{"compound": "KTaO3", "space_group": "Pm-3m", "system": "W substituting for K, 1 in 8", "method": "r²SCAN", "remark": "doubtful: the moment doesn't fit the electron count, so bands are partly filled on this k-mesh", "net spin moment of the cell [μB]": 3.804, "largest spin moment on one atom [μB]": 2.945}
{"compound": "Ruddlesden-Popper Sr2TiO4", "space_group": "I4/mmm", "system": "potassium at the strontium position, 1 in 10", "method": "rMS-RPBEl", "net spin moment of the cell [μB]": 1, "largest spin moment on one atom [μB]": 0.111}
{"compound": "Cd2HgTe3", "space_group": "C2", "system": "vanadium at the cadmium position, 25% V", "method": "PBEsol+SOC", "remark": "doubtful: the moment doesn't fit the electron count, so bands are partly filled on this k-mesh", "net spin moment of the cell [μB]": 2.593, "largest spin moment on one atom [μB]": 2.310, "largest orbital moment on one atom, in size [μB]": 0.019}
{"compound": "beta-Sr2SiO4", "space_group": "P21/c", "system": "Na substituting for Sr (8-fold site), 1 in 8", "method": "r²SCAN", "net spin moment of the cell [μB]": 0.999, "largest spin moment on one atom [μB]": 0.386}
{"compound": "CaF2", "space_group": "P-62m", "system": "neutral fluorine vacancy (4-fold site), 54-atom cell", "method": "AM05", "net spin moment of the cell [μB]": 1, "largest spin moment on one atom [μB]": 0.136}
{"compound": "Mg3Cd2ZnTe6", "space_group": "P-4m2", "system": "arsenic at the tellurium position (site 2 of 3), 1 in 24", "method": "r²SCAN+rVV10", "remark": "doubtful", "net spin moment of the cell [μB]": 0.955, "largest spin moment on one atom [μB]": 0.253}
{"compound": "SrWO4", "space_group": "C2/c", "system": "nickel at the tungsten position, 1 in 4", "method": "AM05+U", "net spin moment of the cell [μB]": 4.001, "largest spin moment on one atom [μB]": 1.457}
{"compound": "KSe", "space_group": "P-62m", "system": "neutral potassium vacancy (site 1 of 2), 36-atom cell", "method": "HSE06", "remark": "doubtful", "net spin moment of the cell [μB]": 1}
{"compound": "Ba2MgMoO6", "space_group": "Fm-3m", "system": "antimony at the magnesium position, 1 in 4", "method": "BLYP", "net spin moment of the cell [μB]": 2.926, "largest spin moment on one atom [μB]": 0.707}
{"compound": "InGaSTe", "system": "cobalt at the gallium position in a sheet, 1 in 9", "method": "r²SCAN", "remark": "doubtful: the moment doesn't fit the electron count, so bands are partly filled on this k-mesh", "net spin moment of the cell [μB]": 3, "largest spin moment on one atom [μB]": 2.396}
{"compound": "Na2LiTaS4", "space_group": "P-42m", "system": "neutral lithium vacancy, 32-atom cell", "method": "vdW-DF-cx", "net spin moment of the cell [μB]": 1, "largest spin moment on one atom [μB]": 0.197}
{"compound": "La2ZnVO6", "space_group": "R-3", "system": "neutral lanthanum vacancy, 30-atom cell", "method": "r²SCAN+rVV10", "net spin moment of the cell [μB]": 0.000, "largest spin moment on one atom [μB]": 0.000}